Computed values

| crystal | space group | case | theory | result |
|---|---|---|---|---|
| epsilon-Cu₃Sn | Pmmn | (001)-plane biaxial strain: -0.75% | RPBE | density of states within about 0.2 eV of the Fermi level 0.255 states/eV per atom |
| Al1 Zn1 | Cm | +1% equibiaxial strain in (001), other strain components zero | PBEsol | density of states within about 0.2 eV of the Fermi level 0.317 states/eV per atom |
| Ni4 P4 Sr1 Zr1 | C2/m | - | optB88-vdW | density of states within about 0.2 eV of the Fermi level 0.326 states/eV per atom |
| Zr6FeTe2 | P-62m | +3% biaxial strain in the (0001) plane | PBE | density of states within about 0.2 eV of the Fermi level 0.720 states/eV per atom; energy relative to the unstrained cell 23.93 meV/atom; mean in-plane stress, positive in tension 5.938 GPa |
| Lu1 Pt1 Sn2 | P4/mmm | - | PBEsol | density of states within about 0.2 eV of the Fermi level 0.454 states/eV per atom; mean Fermi velocity 7.021 10⁵ m/s |
| ordered W₀.₂₅Mo₀.₇₅ | R-3m | uniaxial strain ∥ [1-100]: +1.2% | PBE | density of states within about 0.2 eV of the Fermi level 0.589 states/eV per atom; mean Fermi velocity 7.344 10⁵ m/s; energy relative to the unstrained cell 2.051 meV/atom; uniaxial stress, positive in tension 3.587 GPa |
| C1 Mo2 N3 Ru2 | P3m1 | at 4 GPa | LDA | density of states within about 0.2 eV of the Fermi level 0.828 states/eV per atom |
| Ag2 Al5 Ir1 Ru1 | Pmm2 | - | PBE | density of states within about 0.2 eV of the Fermi level 0.679 states/eV per atom; spin polarisation near the Fermi level -23.60 %; largest spin moment on one atom 0.678 μB |